First-principles data

Crystal, Space group, Theory, Result
(212)-oriented AuW2Ti surface, P42/mmc, DFT-r2SCAN, γ_surf 2.55 J/m2
CdGa2GeN4, I-42m, DD-RSH-CAM with spin-orbit coupling, calculated DD-RSH-CAM E_g(min. direct) − E_g(fundamental) 0.00 eV
ZnCN2, I-42d, "the study of doping limits (r2SCAN, against HSE06's band edges)", "n-type Fermi-level limit below E_C 0.80 eV; p-type doping limit above the VBM 1.21 eV; max(n-type doping limit below CBM, p-type doping limit above VBM) 1.21 eV"
perovskite LuLaO3, -, DFT-r2SCAN, calculated density 8.21 g/cm³; energy above the lowest-energy combination of other phases -12 meV atom⁻¹; atomization energy per atom 7.14 eV per atom
NbLi3O4, C2/m, DFT-r2SCAN, magnetic moment per atom 0.00 Bohr magnetons per atom
ordered ZnPdW1.5Mo0.5S8, Cmm2, r2SCAN+rVV10, calculated band gap 1.11 eV
ordered Zr0.25Ti0.75N, Cmmm, DFT-r2SCAN, calculated density 5.94 g/cm³; energy above the lowest-energy combination of other phases 53 meV atom⁻¹; atomization energy per atom 6.75 eV per atom; density of states at the Fermi level 0.42 per eV per atom
Cu3TlS2, P-3m1, r2SCAN+rVV10, V/N 22.0 A^3/atom